We ran r2SCAN+rVV10 on hexagonal AcBr3 (space group No. 176) (temperature: 600 K) and found that its 50% quantile of the κL-weighted phonon frequency distribution for a 100 nm grain size is 38 cm⁻¹ and its 90% quantile of the κL-weighted phonon frequency distribution for a 100 nm grain size is 105 cm⁻¹.